Q: What does GGA-PBEsol give for cubic ordered In0.25Al0.75As in P-43m?
A: The length of lattice vector a is 5.778 Å, the mass per unit volume is 4.266 g/cm3 and the ⟨dNN⟩ is 2.486 Å.

Q: What does LAK give for rhombohedral TaHfC2 (tantalum hafnium carbide) in R-3m?
A: The average DOS within approximately ±0.2 eV of the Fermi level is 0.246 states/eV per atom and the average Fermi velocity is 8.389 10⁵ m/s.